Simulation summary

Compound & Symmetry & Case & Theory & Remark & Defect formation energy at mid-gap [eV] & q minimizing the formation energy E_f(q) at E_F = E_g/2 above the VBM [e] \\
\hline
ZrSiO4 & I41/amd & Sr on Si's site, with the pure elements as reservoirs & r2SCAN with HSE06 band edges & not converged with the cell's size; not checked against measurements & 6.91 & -2 \\
AlSb & - & manganese interstitial defect (Mn(i)), using elemental reference phases for the atomic chemical potentials & rev-vdW-DF2 with HSE06 band edges & a lower state may be missing; not checked against measurements & 2.08 & 1 \\